First-principles data

[r2SCAN] tungsten carbide (#187), WC-type, [0001] tension under a constant hydrostatic tensile stress of 2 GPa, other stress components relaxed, stress and strain relative to the hydrostatic state (remark: past the first instability in r2SCAN): distance between the W-C neighbours that the load stretches most (at 27.5% tensile strain) = 2.429 Å, distance between the W-C neighbours that the load stretches most (at 30% tensile strain) = 2.451 Å, distance between the W-C neighbours that the load stretches most (at 32.5% tensile strain) = 2.474 Å, distance between the W-C neighbours that the load stretches most (at 35% tensile strain) = 2.497 Å